Calculated properties

FrZnCmS3 in Cmcm by r²SCAN+rVV10 → avg. Bader charge (Fr) 0.83 e, avg. Bader charge (Zn) 0.86 e, mean net Bader charge per curium atom 1.85 e, avg. Bader charge (S) -1.18 e
W$_{2}$Mn$_{3}$Si (tungsten manganese silicide) in #166 by r2SCAN → avg. Bader charge (W) 0.25 e, avg. Bader charge (Mn) 0.00 e, avg. Bader charge (Si) -0.50 e